Simulation summary

NaCl-type cerium antimonide(110), 11.1 Å thick by hybrid DFT (HSE06) → DOS near E_F (about ±0.2 eV) 0.218 states/eV per atom, spin polarisation in the vicinity of the Fermi level 12.24 %, max. atomic spin moment m_s 1.007 μ_B
scandium zirconium phosphide Sc5ZrP6 in C2/m by DFT (r2SCAN) → enthalpy of formation -1.7 eV/atom